With transition-state theory on PBEsol, we obtain for the Ru monomer at an A step (square microfacet) on Rh(111) (remark: the same calculation in r2SCAN+rVV10 missed its lab check on barriers; functionals disagree on its spin) a terrace hopping rate per path at 25 °C of 6.9e+07 s⁻¹, a terrace hopping rate per path at 100 °C of 6.2e+08 s⁻¹, a terrace hopping rate per path at 250 °C of 7.7e+09 s⁻¹ and a terrace hopping rate per path at 400 °C of 3.1e+10 s⁻¹.